wurtzite AlN (#186), V_N–S_N complex, charge +1, spin 1/2, about C1 symmetry, nucleus: Al with 3 N at 1.87 to 1.91 Å, 3.11 Å from the atom with the most spin | hybrid DFT (HSE06) (remark: the isotropic part lacks core polarization) | isotropic ²⁷Al hyperfine coupling a: 188 MHz | axial ²⁷Al hyperfine coupling b (A∥ = a + 2b): 12.9 MHz